Ge4Se3Te (space group #160) was studied in r²SCAN+rVV10, where its energy offset between the first and second valence bands equals 0.21 eV.

Within r²SCAN+rVV10, PaRbSSe2 (space group #123) is found to have an energy offset between the first and second valence bands of 0.10 eV.

H2Na4O (space group #55) was studied in r2SCAN, where its energy offset between the first and second valence bands equals 0.00 eV.

Within r²SCAN+rVV10, Bi2Br6Cl3Cs3 (space group #164) is found to have an energy offset between the first and second valence bands of 0.53 eV.

Br6K2LaTl (space group #146) was studied in r²SCAN+rVV10, where its energy offset between the first and second valence bands equals 0.69 eV.

BeBr3Rb (space group #12) was studied in r²SCAN+rVV10, where its energy offset between the first and second valence bands equals 0.00 eV.

Nb2O15Pb2Se4 (space group #15) was studied in r2SCAN, where its energy offset between the first and second valence bands equals 0.00 eV.

barium diselenide (space group #15) was studied in r²SCAN+rVV10, where its energy offset between the first and second valence bands equals 0.18 eV.

Within r2SCAN, HLiN2O6 (space group #15) is found to have an energy offset between the first and second valence bands of 0.00 eV.

Within r²SCAN+rVV10, In7S10 (space group #155) is found to have an energy offset between the first and second valence bands of 0.02 eV.

Within r2SCAN, yttrium orthoaluminate (space group #26) is found to have an energy offset between the first and second valence bands of 0.00 eV.

Sr2PO3N (space group Pnma) was studied in r2SCAN, where its energy offset between the first and second valence bands equals 0.00 eV.